amorphous oxide with a metal composition of In:Ga:Zn = 2:1:1, O atom (neighbours Zn at 1.89 Å (which has 3 O), Zn at 1.99 Å (4 O), In at 2.16 Å (4 O), In at 2.28 Å (6 O); 2.69 Å from the defect) at an O vacancy (charge 0; the missing O was bonded to 2 In and 2 Zn; nearest metals Zn at 1.6 Å, In at 1.9 Å, In at 2.2 Å, Zn at 2.4 Å and In at 3.5 Å), 1 eV broadening, energy scale calibrated to ZnO's measured peak by r2SCAN with a full core hole (remark: not checked against measurements; a learned potential made the glass) → O K-edge absorption cross section at the 1st of 2 peaks 0.98 Mb, O K-edge absorption cross section at the 2nd of 2 peaks 0.81 Mb
In-Ga-O in the amorphous phase (In:Ga at. ratio 2:1), O atom (neighbours Ga at 1.90 Å (which has 5 O), Ga at 1.91 Å (4 O), In at 2.25 Å (6 O), In at 2.43 Å (6 O); 3.97 Å from the defect) at an O vacancy (charge +2; the missing O was bonded to 1 In and 2 Ga; nearest metals Ga at 2.1 Å, In at 2.4 Å, Ga at 2.6 Å, In at 3.3 Å and In at 3.3 Å), 1 eV broadening, energy scale calibrated to ZnO's measured peak by r2SCAN with a full core hole (remark: not checked against measurements; a learned potential made the glass) → O K-edge absorption cross section at the 1st of 3 peaks 1.01 Mb, O K-edge absorption cross section at the 2nd of 3 peaks 0.98 Mb, σ_peak (O K-edge XAS, peak 3 of 3) 0.38 Mb
amorphous Ga-Zn oxide (Ga:Zn = 1:1), mean spectrum of 8 random O atoms, defect-free, quenched sample 4, 1 eV broadening, energy scale calibrated to ZnO's measured peak by r2SCAN with a full core hole (remark: not checked against measurements; a learned potential made the glass) → O K-edge XAS cross section at the maximum of the sole peak 1.04 Mb
amorphous In-Ga oxide (In:Ga = 1:2), O atom (neighbours Ga at 1.86 Å (which has 5 O), In at 2.09 Å (5 O), In at 2.10 Å (5 O)), defect-free, quenched sample 3, 1 eV broadening, energy scale calibrated to ZnO's measured peak by r2SCAN with half a core hole (remark: not checked against measurements; a learned potential made the glass) → O K-edge absorption cross section at the 1st of 4 peaks 0.63 Mb, O K-edge absorption cross section at the 2nd of 4 peaks 1.12 Mb, σ_peak (O K-edge XAS, peak 3 of 4) 0.93 Mb, O K-edge absorption cross section at the 4th of 4 peaks 0.44 Mb
amorphous oxide with a metal composition of In:Ga:Zn = 2:1:3, O atom (neighbours Zn at 1.90 Å (which has 4 O), Zn at 1.98 Å (4 O), Zn at 2.00 Å (4 O), Ga at 2.11 Å (5 O)), defect-free, quenched sample 3, 1 eV broadening, energy scale calibrated to ZnO's measured peak by r2SCAN with half a core hole (remark: not checked against measurements; a learned potential made the glass) → O K-edge absorption cross section at the 1st of 4 peaks 0.96 Mb, O K-edge absorption cross section at the 2nd of 4 peaks 1.03 Mb, σ_peak (O K-edge XAS, peak 3 of 4) 0.84 Mb, O K-edge absorption cross section at the 4th of 4 peaks 0.58 Mb
amorphous Ga-Zn oxide (Ga:Zn = 5:1), O atom (neighbours Ga at 1.86 Å (which has 4 O), Ga at 1.90 Å (5 O), Ga at 2.13 Å (5 O), Zn at 2.15 Å (3 O); 3.45 Å from the defect) at an O vacancy (charge 0; the missing O was bonded to 2 Ga and 1 Zn; nearest metals Zn at 1.6 Å, Ga at 1.7 Å, Ga at 1.7 Å, Ga at 3.2 Å and Ga at 3.7 Å), 1 eV broadening, energy scale calibrated to ZnO's measured peak by r2SCAN with half a core hole (remark: not checked against measurements; a learned potential made the glass) → O K-edge absorption cross section at the 1st of 2 peaks 1.17 Mb, O K-edge absorption cross section at the 2nd of 2 peaks 1.01 Mb
amorphous oxide with a metal composition of In:Ga:Zn = 3:2:1, O atom (neighbours Ga at 1.85 Å (which has 4 O), In at 2.19 Å (6 O), In at 2.22 Å (4 O); 3.24 Å from the defect) at an O vacancy (charge 0; the missing O was bonded to 3 In and 1 Zn; nearest metals In at 1.9 Å, Zn at 1.9 Å, In at 2.1 Å, In at 3.2 Å and Zn at 3.5 Å), 1 eV broadening, energy scale calibrated to ZnO's measured peak by r2SCAN with half a core hole (remark: not checked against measurements; a learned potential made the glass; it may ionize in a larger cell) → O K-edge absorption cross section at the 1st of 3 peaks 0.96 Mb, O K-edge absorption cross section at the 2nd of 3 peaks 1.05 Mb, σ_peak (O K-edge XAS, peak 3 of 3) 0.48 Mb
Ga-Zn-O in the amorphous phase (Ga:Zn at. ratio 2:1), O atom (of a hydroxyl; neighbours Ga at 1.89 Å (which has 4 O), Ga at 2.14 Å (5 O); H at 0.979 Å; 0.98 Å from the defect) at interstitial H (charge +1; as a hydroxyl; nearest metals Ga at 2.3 Å, Ga at 2.6 Å, Ga at 2.7 Å, Ga at 3.1 Å and Ga at 3.3 Å), 1 eV broadening, energy scale calibrated to ZnO's measured peak by r2SCAN with half a core hole (remark: not checked against measurements; a learned potential made the glass; includes a lasting rearrangement of the glass) → O K-edge absorption cross section at the 1st of 2 peaks 1.09 Mb, O K-edge absorption cross section at the 2nd of 2 peaks 1.34 Mb